PdZrF6 [R-3] was studied in r2SCAN+rVV10, where its maximum on-site magnetic moment equals 1.46 μ_B, its Js equals 0.00 T and its magnetic energy difference ΔE = E_other − EFM (lowest-energy other order) equals -5 meV per magnetic atom. Within DFT (r2SCAN), Pt7CrN16 [R-3] is found to have a maximum on-site magnetic moment of 2.46 μ_B, a Js of 0.15 T, an unsigned degree of spin polarisation at EF of 13 % and a magnetic energy difference ΔE = E_other − EFM (lowest-energy other order) of 9 meV per magnetic atom. Fe3Rh [P4/mmm] was studied in DFT (r2SCAN), where its maximum on-site magnetic moment equals 3.15 μ_B, its Js equals 2.23 T, its unsigned degree of spin polarisation at EF equals 39 % and its magnetic energy difference ΔE = E_other − EFM (lowest-energy other order) equals 99 meV per magnetic atom. As measured, Fe0.75Rh0.25 (alloy) has a saturation moment per atom of 2.39 μB (0 K). Ti2Ta4Al7 [R-3m] was studied in DFT (r2SCAN) (remark: the magnetic order is undecided), where its maximum on-site magnetic moment equals 0.40 μ_B, its Js equals 0.06 T, its unsigned degree of spin polarisation at EF equals 1 % and its magnetic energy difference ΔE = E_other − EFM (lowest-energy other order) equals 3 meV per magnetic atom. Li4CrO4 [Cmcm] was studied in r2SCAN+U (remark: the magnetic order is undecided), where its maximum on-site magnetic moment equals 1.54 μ_B, its Js equals 0.27 T and its magnetic energy difference ΔE = E_other − EFM (lowest-energy other order) equals 0.0 meV per magnetic atom. EuPd3B [Pm-3m] was studied in DFT (PBEsol), where its maximum on-site magnetic moment equals 6.61 μ_B, its Js equals 0.00 T, its unsigned degree of spin polarisation at EF equals 0.00 % and its magnetic energy difference ΔE = E_other − EFM (lowest-energy other order) equals -10 meV per magnetic atom. Within r2SCAN+rVV10, CoAl15Sb12As4 [R3m] is found to have a maximum on-site magnetic moment of 2.00 μ_B, a Js of 0.03 T, an unsigned degree of spin polarisation at EF of 92 % and a magnetic energy difference ΔE = E_other − EFM (lowest-energy other order) of 48 meV per magnetic atom. Ce2InO2 [I4/mmm] was studied in DFT (r2SCAN), where its maximum on-site magnetic moment equals 0.73 μ_B, its Js equals 0.00 T, its unsigned degree of spin polarisation at EF equals 0.00 % and its magnetic energy difference ΔE = E_other − EFM (lowest-energy other order) equals -22 meV per magnetic atom. Within DFT (r2SCAN), Co19Si8B4 [C2] is found to have a maximum on-site magnetic moment of 1.11 μ_B, a Js of 0.61 T, an unsigned degree of spin polarisation at EF of 5 % and a magnetic energy difference ΔE = E_other − EFM (lowest-energy other order) of 23 meV per magnetic atom. Sc6Ni16Si7 [Fm-3m] was studied in DFT (r2SCAN) (remark: the magnetic order is undecided), where its maximum on-site magnetic moment equals 0.04 μ_B, its Js equals 0.03 T, its unsigned degree of spin polarisation at EF equals 3 % and its magnetic energy difference ΔE = E_other − EFM (lowest-energy other order) equals 3 meV per magnetic atom. Sc7Sb2Te2 [Imm2] was studied in DFT (r2SCAN), where its maximum on-site magnetic moment equals 0.43 μ_B, its Js equals 0.00 T, its unsigned degree of spin polarisation at EF equals 0.00 % and its magnetic energy difference ΔE = E_other − EFM (lowest-energy other order) equals -29 meV per magnetic atom. Within DFT (r2SCAN), Ti6ZnSb [P-6m2] (remark: the magnetic order is undecided) is found to have a maximum on-site magnetic moment of 0.42 μ_B, a Js of 0.00 T, an unsigned degree of spin polarisation at EF of 0.00 % and a magnetic energy difference ΔE = E_other − EFM (lowest-energy other order) of -1 meV per magnetic atom.